Computed values

At the HSE06+D3(BJ)//r2SCAN+rVV10 level, a 2-atom Cu cluster on a free monolayer of MoS2, with one top S in 16 missing (lowest form found, unreacted with the surface) (remark: the same calculation in r2SCAN+rVV10 missed its lab check; a much lower form may have been missed) shows an average energy per atom needed to remove all atoms of the cluster from the surface to vacuum as free atoms of 2.78 eV.
According to HSE06+D3(BJ)//r2SCAN+rVV10, a 4-atom Sb cluster on Si(111), with one H on each top Si atom (lowest form found, unreacted with the surface) (remark: the same calculation in r2SCAN+rVV10 missed its lab check) has an average energy per atom needed to remove all atoms of the cluster from the surface to vacuum as free atoms of 2.45 eV.